Simulation summary

Mn4Ir3Al4 (P4/mmm) by r²SCAN -> bulk modulus B 150 GPa
YMgCu4 (F-43m) by r²SCAN -> bulk modulus B 103 GPa
Cs3Ca7Cl2F15 (Cmmm) by r²SCAN -> bulk modulus B 52 GPa
MgZn3S4 (C2) by GGA-PBEsol -> bulk modulus B 84 GPa
Ti5TaB9 (Cmcm) by r²SCAN -> bulk modulus B 254 GPa
Cd2CoO4 (Fd-3m) by r2SCAN+U -> bulk modulus B 153 GPa
Mo<sub>3</sub>Mn<sub>3</sub>C (Fd-3m, cubic) by GGA-PBEsol -> bulk modulus B 311 GPa
La4H7 (P-43m) by r²SCAN -> bulk modulus B 58 GPa
LaCu<sub>3</sub>AlReTc<sub>2</sub>O<sub>12</sub> (P-1, triclinic) by r2SCAN+U -> bulk modulus B 227 GPa
RbNaMn<sub>2</sub>P<sub>2</sub> (P4/nmm, tetragonal) by r2SCAN+rVV10 -> bulk modulus B 33 GPa
WMnB (Pnma) by r²SCAN -> bulk modulus B 308 GPa
HfTiMnNiSi<sub>2</sub> (P2<sub>1</sub>/m, monoclinic) by r2SCAN+rVV10 -> bulk modulus B 159 GPa
Fe<sub>4</sub>PS<sub>7</sub> (R3, rhombohedral) by r²SCAN -> bulk modulus B 150 GPa
Zr<sub>4</sub>Fe<sub>7</sub>Co (P-3m1, trigonal) by r²SCAN -> bulk modulus B 136 GPa
wurtzite-derived Mg<sub>2</sub>SbN<sub>3</sub> by r2SCAN+rVV10 -> bulk modulus B 127 GPa
SrCdI<sub>4</sub> (Cmcm, orthorhombic) by r²SCAN -> bulk modulus B 11 GPa